Simulation summary

3R-niobium disulphide (R3m); optB86b-vdW; mass per unit volume: 4.50 g/cm^3; energy relative to the most stable decomposition products: 10 meV per atom; DOS(E_F): 0.93 per eV per atom; vs experiment: density 4.4 g/cm³ (rhombohedral, 298 K)
In3Li3Ni2 (R3m); r2SCAN meta-GGA; mass per unit volume: 6.48 g/cm^3; energy relative to the most stable decomposition products: 27 meV per atom; DOS(E_F): 0.40 per eV per atom
C4NbTa4 (I4/m); r2SCAN meta-GGA; mass per unit volume: 13.12 g/cm^3; energy relative to the most stable decomposition products: 11 meV per atom; cohesion energy: 8.34 eV per atom; DOS(E_F): 0.33 per eV per atom
Sb4SeY5 (Immm); r2SCAN+rVV10; mass per unit volume: 5.91 g/cm^3; energy relative to the most stable decomposition products: 4 meV per atom; cohesion energy: 5.11 eV per atom; DOS(E_F): 0.22 per eV per atom
KSbSe2 (P-1); r2SCAN+rVV10; mass per unit volume: 4.37 g/cm^3; energy relative to the most stable decomposition products: -19 meV per atom; cohesion energy: 3.09 eV per atom
MgNa2Sn (P63/mmc); optB86b-vdW; mass per unit volume: 2.86 g/cm^3; energy relative to the most stable decomposition products: -26 meV per atom; DOS(E_F): 0.03 per eV per atom
C2Y3 (P-3m1); optB86b-vdW; mass per unit volume: 4.71 g/cm^3; energy relative to the most stable decomposition products: 10 meV per atom; DOS(E_F): 0.45 per eV per atom
Sc2PtSi3 (P21/m); r2SCAN meta-GGA; mass per unit volume: 6.31 g/cm^3; energy relative to the most stable decomposition products: 72 meV per atom; cohesion energy: 5.49 eV per atom; DOS(E_F): 0.35 per eV per atom